Computed values

## hexagonal Ta<sub>5</sub>N<sub>6</sub> (space group P6<sub>3</sub>/mcm), iron at the tantalum position, the lowest of the inequivalent sites
DFT-r2SCAN results
remark: not checked against measurements; the ideal crystal is unstable in this method
solution energy (against bulk Fe and bulk Ta): 1.15 eV

## Na<sub>2</sub>Si<sub>2</sub>O<sub>5</sub> (amorphous), one He atom, at one cell's lowest site, centred 2.71 Å from the nearest atom of the undisturbed glass, closest contact He to Na 2.72 Å
r2SCAN+rVV10 results
remark: not checked against measurements; a learned potential made the glass
solution energy (from the free gas, negative if bound): -0.03 eV
zero-point correction to the solution energy: 0.02 eV

## Ni atom dissolved interstitially in amorphous Y<sub>2</sub>Si<sub>2</sub>O<sub>7</sub>, charge +3, Fermi level at mid-gap, mean over cells' lowest sites
r2SCAN+rVV10 on r2SCAN geometries results
remark: not checked against measurements; a learned potential made the glass
solution energy (against bulk Ni): 3.51 eV
solution energy (against a free Ni atom): -1.34 eV

## SiN:H (Si-rich, amorphous, H content 13 at.%, model Si<sub>52</sub>N<sub>56</sub>H<sub>16</sub>), one Ar atom, at one cell's lowest site, centred 2.47 Å from the nearest atom of the undisturbed glass, closest contact Ar to H 2.62 Å
r2SCAN on r2SCAN+rVV10 geometries results
remark: not checked against measurements; the glass is a bond-switching model
solution energy (from the free gas, negative if bound): 0.25 eV

## hexagonal niobium disilicide (space group P6<sub>2</sub>22), calcium at the niobium position
RPBE on r2SCAN geometries results
remark: not checked against measurements
solution energy (against bulk Ca and bulk Nb): 3.14 eV

## hexagonal tungsten carbide (space group P-6m2), N bound to the C vacancy, N next to 6 W and 2 C, including the vacancy's formation, N taken from NH3 with release of H2, removed C referred to the pure element
PBEsol on rescaled r2SCAN geometries results
remark: not checked against measurements
solution energy (without zero-point energy): -0.03 eV
solution energy (with zero-point energy from r2SCAN): -0.44 eV

## Y<sub>2</sub>O<sub>3</sub> (amorphous), one He atom, at one cell's lowest site, centred 2.43 Å from the nearest atom of the undisturbed glass, closest contact He to Y 2.46 Å
PBE0-D3(BJ) on r2SCAN+rVV10 geometries results
remark: not checked against measurements; a learned potential made the glass
solution energy (from the free gas, negative if bound): 0.14 eV

## cubic hafnium carbide (space group Fm-3m), osmium at the carbon position, rich limits set by the pure elements or spontaneous vacancies, ignoring other compounds
DFT-r2SCAN results
remark: not checked against measurements
solution energy (Hf-rich, Os from bulk Os): 6.52 eV
solution energy (C-rich, Os from bulk Os): 7.97 eV

## orthorhombic rhodium silicide (space group Pnma), Br bound to the Rh vacancy, Br next to 6 Si and 1 Rh, including the vacancy's formation, Br taken from HBr with release of H2, removed Rh referred to the pure element
r2SCAN+rVV10 on rescaled r2SCAN geometries results
remark: not checked against measurements
solution energy (without zero-point energy): 5.56 eV
solution energy (with zero-point energy from r2SCAN): 5.57 eV

## hexagonal vanadium nitride (space group P-6m2), nickel at the nitrogen position, rich limits set by the pure elements or spontaneous vacancies, ignoring other compounds
PBEsol on r2SCAN geometries results
remark: not checked against measurements
solution energy (V-rich, Ni from bulk Ni): 5.02 eV
solution energy (N-rich, Ni from bulk Ni): 7.77 eV

## Ni2Si (space group Pnma), Ta on Si's site, rich limits set by the pure elements or spontaneous vacancies, ignoring other compounds
DFT-r2SCAN results
remark: not checked against measurements
solution energy (Ni-rich, Ta from bulk Ta): 0.08 eV
solution energy (Si-rich, Ta from bulk Ta): 1.66 eV

## tetragonal iridium oxide (space group P4<sub>2</sub>/mnm), C bound to the Ir vacancy, C next to 3 O, including the vacancy's formation, C taken from diamond, removed Ir referred to the pure element
DFT-r2SCAN results
remark: not checked against measurements
solution energy (without zero-point energy): 2.45 eV

## hexagonal tantalum nitride (space group P-6m2), rhodium interstitial defect
PBEsol on r2SCAN geometries results
remark: not checked against measurements
solution energy (against bulk Rh): 10.95 eV

## hexagonal titanium silicon carbide (space group P6<sub>3</sub>/mmc), germanium interstitial defect
PBEsol on r2SCAN geometries results
remark: not checked against measurements; it pushes an atom of Si off its site
solution energy (against bulk Ge): 0.90 eV

## cubic nickel disilicide (space group Fm-3m), potassium at the silicon position, rich limits set by the pure elements or spontaneous vacancies, ignoring other compounds
RPBE on r2SCAN geometries results
remark: not checked against measurements
solution energy (Ni-rich, K from bulk K): 3.93 eV
solution energy (Si-rich, K from bulk K): 4.40 eV

## MoSi2 (space group I4/mmm), Ir on Mo's site
optB86b-vdW on r2SCAN geometries results
remark: not checked against measurements; may not be converged with the cell's size
solution energy (against bulk Ir and bulk Mo): 1.21 eV

## tetragonal niobium trialuminide (space group I4/mmm), iron at the niobium position
RPBE on r2SCAN geometries results
remark: not checked against measurements
solution energy (against bulk Fe and bulk Nb): 1.35 eV

## Zr<sub>2</sub>Al<sub>2</sub>O<sub>7</sub> (amorphous), one N2 molecule, at one cell's lowest site, centred 1.53 Å from the nearest atom of the undisturbed glass, closest contact N to O 2.24 Å
r2SCAN+rVV10 results
remark: not checked against measurements; a learned potential made the glass; bonds of the glass change; for the intact gas, which may also react with the glass
solution energy (from the free gas, negative if bound): 1.82 eV
zero-point correction to the solution energy: 0.08 eV

## Ni (space group Fm-3m), interstitial S, ferromagnetic, most stable site, S next to 6 Ni, S taken from S2 gas
PBEsol on rescaled RPBE geometries results
remark: not checked against measurements
solution energy (without zero-point energy): 0.97 eV
solution energy (with zero-point energy from RPBE): 1.03 eV

## Pt (space group Fm-3m), S trapped at a vacancy, S next to 8 Pt, including the vacancy's formation, S taken from H2S with release of H2
RPBE on rescaled r2SCAN geometries results
remark: not checked against measurements; run without spin, though r2SCAN would give the crystal moments
solution energy (without zero-point energy): 1.46 eV
solution energy (with zero-point energy from r2SCAN): 1.38 eV

## Pd (space group Fm-3m), interstitial He, most stable site, He taken from He gas
r2SCAN+rVV10 on rescaled r2SCAN geometries results
remark: not checked against measurements; run without spin, though r2SCAN would give the crystal moments
solution energy (without zero-point energy): 3.71 eV
solution energy (with zero-point energy from r2SCAN): 3.80 eV

## cubic ruthenium monosilicide (space group Pm-3m), indium interstitial defect
optB86b-vdW on r2SCAN geometries results
remark: not checked against measurements; it pushes an atom of Si off its site
solution energy (against bulk In): 7.59 eV

## trigonal ditungsten carbide (space group P-31m), manganese at the carbon position, the lowest of the inequivalent sites
optB86b-vdW on r2SCAN geometries results
remark: not checked against measurements
solution energy (against bulk Mn and diamond): 3.46 eV

## Ni3Al (space group Pm-3m), interstitial N, most stable site, N next to 6 Ni, N taken from N2 gas
RPBE on rescaled r2SCAN geometries results
remark: not checked against measurements; run without spin, though r2SCAN would give the crystal moments
solution energy (without zero-point energy): 0.17 eV
solution energy (with zero-point energy from r2SCAN): 0.21 eV